DFT results

- zinc-blende GaAs (F-43m), S on As's site next to a vacancy of Ga, charge -1, spin 1/2, about Cs symmetry, nucleus: As with 4 Ga at 2.45 to 2.50 Å, 4.17 Å from the atom with the most spin, mean of 2 alike: PBEsol on HSE06 geometries (remark: the isotropic part lacks core polarization; in a test radical the isotropic part was over 25% off the all-electron value) isotropic hyperfine coupling to arsenic-75 15.5 MHz, b(⁷⁵As) (anisotropic hf term, A∥ = a + 2b) 14.7 MHz